First-principles data

compound, symmetry, method, shortest Cu–Se bond length [Å], shortest Zn–Se bond length [Å]
copper zinc selenide CuZn3Se4, "P-43m, no. 215", r²SCAN, 2.39, 2.44